hexagonal intermetallic Y3RhIr2Zn3 (#189) was studied in DFT-r2SCAN, where its quadrupole coupling size (Ir) equals 416 MHz and its highest NQR line (Ir) equals 208 MHz. Within DFT-r2SCAN, orthorhombic CaTi2O4 (calcium titanium oxide) (#62) is found to have a magnon bandwidth of 246 meV and a slowest magnon speed of 6.3 km/s. monoclinic C5N2S3Cl3 (#14) was studied in r²SCAN+rVV10, where its energy above hull equals 261 meV/atom, its cohesive energy equals 4.59 eV/atom and its density equals 2.17 g/cm³. Within r²SCAN + spin-orbit coupling, hexagonal W3Te2Se4 (#187) (remark: The undoped crystal's own electrons and holes change the coefficient by 10 μV/K or more up to 10¹⁸ per cm³ at 600 K and up to 10¹⁹ at 900 K, and the second set's often at heavier doping and lower temperature too. Those values, of which some even have their sign reversed, hang on the gap, and on giving electrons and holes the same relaxation time. r2SCAN usually makes a gap too narrow. HSE06 gives these bands a gap of 0.77 eV) is found to have a undoped Seebeck coefficient with scattering by density of states (900 K) of 0 μV/K. monoclinic Ca3Ge2P4 (#14) was studied in HSE06 + spin-orbit coupling, where its undoped conductivity over relaxation time (600 K) equals 9.9e-06 ×10¹⁸ per Ω m s. cubic Rb3Mn4F12 (rubidium manganese fluoride) (#229) was studied in DFT-r2SCAN, where its Curie temperature equals 165 K, its mean field temperature equals 248 K, its Curie Weiss temperature equals 248 K, its magnon bandwidth equals 58 meV, its spin wave stiffness equals 53 meV Å² and its exchange stiffness equals 1.4 pJ/m. Within r²SCAN+rVV10 shifted to the HSE06 gap, monoclinic (NH4)2C6O8N6 (#12) is found to have a direct absorption at 589 nm of 9.8 per μm. orthorhombic Ba2LaAlS5 (barium lanthanum aluminum sulfide) (#36) was studied in r²SCAN+rVV10, where its rms displacement at 298 K (Ba, a) equals 0.089 Å, its rms displacement at 298 K (Ba, b) equals 0.116 Å, its rms displacement at 298 K (Ba, c) equals 0.106 Å, its rms displacement at 298 K (La, a) equals 0.079 Å, its rms displacement at 298 K (La, b) equals 0.104 Å and its rms displacement at 298 K (La, c) equals 0.103 Å.